{"compound": "tetragonal Pt₄Pd₃Sb(100) slab", "space_group": "I4/mmm", "system": "9.9 Å thick film", "method": "DFT-r2SCAN", "specific surface energy [J/m2]": 1.61}
{"compound": "monoclinic Y₂Pt₂In₃(110) slab", "space_group": "C2/m", "system": "11.9 Å thick film", "method": "r2SCAN+SOC", "specific surface energy [J/m2]": 1.27}
{"compound": "orthorhombic LaIrIn₄(001) slab", "space_group": "Pmma", "system": "14.9 Å thick film", "method": "SOGGA", "remark": "doubtful: it includes the strain energy of another functional's geometry", "specific surface energy [J/m2]": 1.07}
{"compound": "trigonal MnFePdNi(112̄0) slab", "space_group": "P3m1", "system": "7.7 Å thick film", "method": "DFT-r2SCAN", "remark": "doubtful", "specific surface energy [J/m2]": 1.82}
{"compound": "tetragonal NaTaN₂(110) slab", "space_group": "I4̄2d", "system": "7.5 Å thick film", "method": "HISS", "remark": "doubtful: it includes the strain energy of another functional's geometry", "specific surface energy [J/m2]": 2.07}
{"compound": "Ta4MoVC6", "space_group": "C2/m", "system": "(110) surface, 8.8 Å film", "method": "DFT-r2SCAN", "specific surface energy [J/m2]": 2.37}
{"compound": "orthorhombic VWAsP(010) slab", "space_group": "Pmn2₁", "system": "5.7 Å thick film", "method": "r2SCAN+D3(BJ)-ATM", "specific surface energy [J/m2]": 2.42}
{"compound": "tetragonal Ti₃Ru₂(110) slab", "space_group": "P4/mmm", "system": "6.5 Å thick film", "method": "HSE12", "remark": "doubtful: it includes the strain energy of another functional's geometry", "specific surface energy [J/m2]": 2.80}
{"compound": "NiAu4Zn3", "space_group": "P4/mmm", "system": "(110) surface, 6.6 Å film", "method": "DFT-PBEsol", "specific surface energy [J/m2]": 1.08}
{"compound": "monoclinic Ca₂Zn₃In(010) slab", "space_group": "Cm", "system": "4.5 Å thick film", "method": "DFT-PBEsol", "specific surface energy [J/m2]": 0.93}
{"compound": "orthorhombic PdAu₂Al₆(100) slab", "space_group": "Immm", "system": "4.2 Å thick film", "method": "DFT-HSE06", "remark": "doubtful: it includes the strain energy of another functional's geometry", "specific surface energy [J/m2]": 1.27}
{"compound": "TiCo2Al2", "space_group": "I4mm", "system": "(110) surface, 11.9 Å film", "method": "r2SCAN+rVV10", "remark": "doubtful: it includes the strain energy of another functional's geometry", "specific surface energy [J/m2]": 2.36}